Computed values

According to r²SCAN+rVV10, RuO4 adsorbed on amorphous SiO2 dried to 1.4 free OH per nm², with strained Si atoms exposed (simulation cell cross-section 1.45 nm²) (remark: one patch of a glass that a learned potential made; the slab has a lower form) has a shortest distance from the molecule's O to the surface's Si of 1.75 Å, a shortest distance from the molecule's Ru to the surface's O of 2.29 Å, an elongation of the molecule's most stretched Ru-O bond on adsorption of 7 % and a net Bader charge of the adsorbed molecule of -0.19 e.